## cubic GaMgPd$_2$ in Fm$\bar{3}$m, no. 225, neutral Ga antisite on the Mg site (Ga$_{Mg}$), 32-atom cell
BEEF-vdW results
density of electronic states g(E) within roughly 0.4 eV on either side of the Fermi level: 0.390 states/eV per atom

## monoclinic BaCs$_2$I$_4$ in C2/m, no. 12, (001)-oriented surface, 9.3 Å film
DFT-r2SCAN results
nearest-neighbor distance averaged over all atoms: 3.528 angstrom
z$_{max}$ − z$_{min}$ of the slab's atomic positions: 6.572 angstrom
separation of the closest pair of atoms: 3.403 angstrom

## orthorhombic InSb$_2$Zr in Amm2, no. 38, Y replacing Zr (Y$_{Zr}$), 1 in 6
r2SCAN+rVV10 results
substitution energy E$_{sub}$: -0.82 eV

## orthorhombic Ag$_2$O$_3$ in Fdd2, no. 43, (110)-oriented surface, 12.1 Å film
DFT-r2SCAN results
VBM depth below vacuum: 6.36 eV

## monoclinic BaN$_6$ in P2$_1$/m, no. 11, (010)-oriented surface, 4.3 Å film
DFT-HSE06 results
electron affinity χ: 1.69 eV

## monoclinic Fe$_4$P$_4$Ta$_3$V in Pm, no. 6
rSCAN results
remark: doubtful: it includes the strain energy of another functional's geometry
formation energy referenced to the Pnma phases of VFeP and TaFeP: 4.361 meV atom⁻¹

## monoclinic NiSi$_2$V$_2$ in C2/m, no. 12, Cu replacing Ni (Cu$_{Ni}$), 1 in 6
optB86b-vdW results
remark: doubtful: it includes the strain energy of another functional's geometry
substitution energy E$_{sub}$: 1.05 eV

## tetragonal MoO$_4$Sr, Hf replacing Sr (Hf$_{Sr}$), 1 in 4
DFT (LDA) results
cell spin magnetic moment: 0.000 μB
largest local magnetic moment (spin contribution): 0.000 μB